DFT results

| Formula | System | Functional | Remark | Result |
|---|---|---|---|---|
| O vacancy with added F near the interface of amorphous Al2O3 on β-Ga2O3(-201) | 1.1 Å into the β-Ga2O3 from interface 1 | HISS | one site in one model; shallow levels aren't counted | stable charge across the gap of β-Ga2O3 1 e |
| gas-phase reaction of Ni(PF3)3 with H2 giving the oxidative-addition product NiH2(PF3)3 | - | ωB97X-D3(BJ) | a species has a lower, rearranged form | distance between the formerly bonded H atoms in the product 2.96 Å; product Mayer bond order (MBO) for the broken H–H bond 0.08; product Ni-H bond length (bond formed by the reaction) 1.48 Å; Hirshfeld charge on Ni in the product -0.20 e |
| gaseous LaCl3(OMe2)⁺ | doublet, cation of: trichloro(dimethyl ether)lanthanum | ωB97X-D3(BJ) | - | Hirshfeld partial charge on lanthanum 0.96 e; minimum Hirshfeld charge on a single Cl atom -0.26 e; highest q_Hirshfeld among the Cl atoms -0.04 e; Hirshfeld charge on the dimethyl ether ligand 0.39 e; Hirshfeld spin density on La 0.01; lowest Hirshfeld spin population among the chlorine atoms 0.00 |
| amorphous InGaZnO4 of low density (5.24 g/cm³) | Ga atom (bonded to 4 O; 3.40 Å from the defect) at an O vacancy holding one H (charge -1; as H on metal; the missing O was bonded to 1 In, 1 Ga and 1 Zn; nearest metals Ga at 1.7 Å, Zn at 1.9 Å, Zn at 2.9 Å, In at 3.2 Å and In at 3.6 Å) | r²SCAN | such values missed their lab check; a learned potential made the glass; it may ionize in a larger cell; metals trap two of the electrons, and in HSE06 such forms are almost never as stable as charge +1 | C_Q(⁷¹Ga) 12.1 MHz; η (EFG) 0.82 |